DFT results

HSE06 on r2SCAN geometries gives slip by 1/2[1$\bar{1}$0] on the (111) plane in cubic AlSb (F$\bar{4}$3m, no. 216) (shuffle-set slip, ε$_{zz}$ = −3% (z along the slip-plane normal), with the work term for the corresponding constant stress) (remark: not checked against measurements) an unstable stacking energy, atoms relaxed laterally as well as along the fault normal of 889 mJ/m².

LDA on r2SCAN geometries gives slip on (010) with slip vector [100] in tetragonal NbAs (I4$_{1}$md, no. 109) (interlayer distance across the slip plane: 1.73 Å) (remark: not checked against measurements) an unstable stacking-fault energy, relaxed only along the normal of 2529 mJ/m².

LDA on r2SCAN geometries predicts that slip by 1/2[1$\bar{1}$0] on the (111) plane in cubic NiSi$_{2}$ (Fm$\bar{3}$m, no. 225) (narrowly spaced planes, interplanar spacing 0.78 Å) (remark: not checked against measurements) has an unstable stacking-fault energy, relaxed only along the normal of 2385 mJ/m².

LDA on r2SCAN geometries gives slip by 1/2[1-10] on (111) in CdTe (F-43m) (in the shuffle set, with 10×10²⁰ free holes per cm³) (remark: not checked against measurements) an unstable stacking energy, atoms relaxed laterally as well as along the fault normal of 401 mJ/m².

RPBE on r2SCAN geometries predicts that slip by 1/2[1-10] on (111) in Al (Fm-3m) (remark: not checked against measurements) has an unstable stacking-fault energy, relaxed only along the normal of 319 mJ/m².

PBEsol on r2SCAN geometries predicts that slip by 1/3[$\bar{1}$2$\bar{1}$0] on the (10$\bar{1}$0) plane in hexagonal Os (P6$_{3}$/mmc, no. 194) (ε$_{xx}$ = ε$_{yy}$ = −2%, with x and y in the plane) (remark: not checked against measurements) has an unstable stacking-fault energy, relaxed only along the normal of 1382 mJ/m².

LDA on r2SCAN geometries predicts that slip by 1/2[1-11] on (110) in Ta (Im-3m) (under 3% compressive strain along the plane's normal, counting the work against that constant stress) (remark: not checked against measurements) has an unstable stacking-fault energy, relaxed only along the normal of 895 mJ/m².

HSE06 on r2SCAN geometries predicts that slip by 1/2[1$\bar{1}$0] on the (111) plane in cubic SiC (F$\bar{4}$3m, no. 216) (on the shuffle plane, hole density n$_{h}$ = 2×10²⁰ /cm³ (free carriers)) (remark: not checked against measurements) has an unstable stacking energy, atoms relaxed laterally as well as along the fault normal of 3808 mJ/m².

LDA on r2SCAN geometries predicts that slip on (10$\bar{1}$0) with slip vector [0001] in hexagonal Ge (P6$_{3}$/mmc, no. 194) (interlayer distance across the slip plane: 2.31 Å) (remark: not checked against measurements) has an unstable stacking-fault energy, relaxed only along the normal of 1054 mJ/m².

PBEsol on r2SCAN geometries predicts that slip by 1/6[11$\bar{2}$] on the (111) plane in cubic CdSe (F$\bar{4}$3m, no. 216) (glide set) (remark: not checked against measurements) has an unstable stacking-fault energy, relaxed only along the normal of 602 mJ/m² and a γ-surface energy at the full slip vector, atoms relaxed only perpendicular to the slip plane of 6.8 mJ/m².

RPBE on r2SCAN geometries gives slip by 1/3[-1-123] on (11-22) in Hf (P63/mmc) (remark: not checked against measurements) an unstable stacking-fault energy, relaxed only along the normal of 1174 mJ/m².

r²SCAN predicts that slip by 1/3[$\bar{1}$2$\bar{1}$0] on the (10$\bar{1}$0) plane in hexagonal GaAs (P6$_{3}$mc, no. 186) (narrowly spaced planes, interplanar spacing 1.15 Å) (remark: not checked against measurements) has an unstable stacking-fault energy, relaxed only along the normal of 1812 mJ/m², a fraction of the full slip at which the generalized stacking fault energy peaks, relaxed only along the normal of 0.5 and a maximum restoring stress, relaxation along the plane normal only of 21.75 GPa.

LDA on r2SCAN geometries predicts that slip by 1/2[1$\bar{1}$0] on the (110) plane in cubic GaSb (F$\bar{4}$3m, no. 216) (remark: not checked against measurements) has an unstable stacking-fault energy, relaxed only along the normal of 1118 mJ/m².

LDA on r2SCAN geometries predicts that slip by 1/2[1$\bar{1}$1] on the (110) plane in cubic NiAl (Pm$\bar{3}$m, no. 221) (ε$_{zz}$ = −3% (z ∥ plane normal), enthalpy at the corresponding fixed σ$_{zz}$) (remark: not checked against measurements) has an unstable stacking energy, atoms relaxed laterally as well as along the fault normal of 943 mJ/m².

LDA on r2SCAN geometries gives slip by 1/3[11$\bar{2}$0] on the (0001) plane in hexagonal MoC (P$\bar{6}$m2, no. 187) (remark: not checked against measurements) an unstable stacking-fault energy, relaxed only along the normal of 4047 mJ/m².

RPBE on r2SCAN geometries gives slip by [0001] on (11-20) in ZrB2 (P6/mmm) (between atomic planes 1.58 Å apart) (remark: not checked against measurements) an unstable stacking energy, atoms relaxed laterally as well as along the fault normal of 3133 mJ/m².

LDA on r2SCAN geometries gives slip by 1/2[1-10] on (111) in ZnSe (F-43m) (in the shuffle set, under 3% tensile strain along the plane's normal, counting the work against that constant stress) (remark: not checked against measurements) an unstable stacking-fault energy, relaxed only along the normal of 858 mJ/m².

LDA on r2SCAN geometries gives slip by 1/2[1$\bar{1}$0] on the (111) plane in cubic ZnTe (F$\bar{4}$3m, no. 216) (shuffle-set slip, ε$_{zz}$ = −3% (z along the slip-plane normal), with the work term for the corresponding constant stress) (remark: not checked against measurements) an unstable stacking-fault energy, relaxed only along the normal of 766 mJ/m².

r²SCAN predicts that slip by 1/3[$\bar{1}$2$\bar{1}$0] on the (10$\bar{1}$0) plane in hexagonal Zr (P6$_{3}$/mmc, no. 194) (ε$_{xx}$ = ε$_{yy}$ = −2%, with x and y in the plane) (remark: not checked against measurements) has an unstable stacking-fault energy, relaxed only along the normal of 148 mJ/m², a fraction of the full slip at which the generalized stacking fault energy peaks, relaxed only along the normal of 0.31 and a maximum restoring stress, relaxation along the plane normal only of 2.29 GPa.

PBEsol on r2SCAN geometries predicts that slip by 1/2[1$\bar{1}$0] on the (111) plane in cubic ZnS (F$\bar{4}$3m, no. 216) (on the shuffle plane, slip plane compressed equibiaxially by 2%) (remark: not checked against measurements) has an unstable stacking-fault energy, relaxed only along the normal of 894 mJ/m².

RPBE on r2SCAN geometries gives slip by 1/2[1$\bar{1}$1] on the (110) plane in tetragonal MoSi$_{2}$ (I4/mmm, no. 139) (slip between atomic layers 2.33 Å apart, 3% tension along the plane normal, energies as enthalpies at fixed normal stress) (remark: not checked against measurements) an unstable stacking energy, atoms relaxed laterally as well as along the fault normal of 1680 mJ/m².

LDA on r2SCAN geometries predicts that slip by 1/2[1$\bar{1}$0] on the (111) plane in cubic BAs (F$\bar{4}$3m, no. 216) (shuffle set) (remark: not checked against measurements) has an unstable stacking energy, atoms relaxed laterally as well as along the fault normal of 2818 mJ/m².

r²SCAN gives slip by 1/2[1$\bar{1}$0] on the (111) plane in cubic BN (F$\bar{4}$3m, no. 216) (shuffle-type slip, 10×10²⁰ e⁻/cm³ of free carriers) (remark: not checked against measurements) an unstable stacking energy, atoms relaxed laterally as well as along the fault normal of 6389 mJ/m² and a fractional slip displacement at the energy maximum, with lateral as well as normal relaxation of 0.5.

PBEsol on r2SCAN geometries gives slip by 1/2[1$\bar{1}$1] on the (110) plane in cubic CoAl (Pm$\bar{3}$m, no. 221) (biaxially stretched by 2% in the plane) (remark: not checked against measurements) an unstable stacking-fault energy, relaxed only along the normal of 1418 mJ/m² and a γ-surface energy at the full slip vector, atoms relaxed only perpendicular to the slip plane of 1372 mJ/m².